Calculated properties

MgAl2TiN4 (space group P-3m1) | DFT (r2SCAN) | magnetization M: 0.00 μ_B/atom
BaNiN (space group Cmcm) | DFT (r2SCAN) | magnetization M: 0.00 μ_B/atom
V6ReSb (space group Pm-3) | DFT (r2SCAN) | magnetization M: 0.00 μ_B/atom
ZrTaSe4 (space group P2/m) | r2SCAN+rVV10 | magnetization M: 0.00 μ_B/atom
LiCrO2 (space group P6_3mc) | r2SCAN+U | magnetization M: 0.00 μ_B/atom
CrWCl4F2 (space group P4/m) | r2SCAN+U | magnetization M: 0.00 μ_B/atom
BaThO3 (space group I4/mmm) | DFT (r2SCAN) | magnetization M: 0.00 μ_B/atom
Cs2AuTaS4 (space group Fddd) | HSEsol | magnetization M: 0.00 μ_B/atom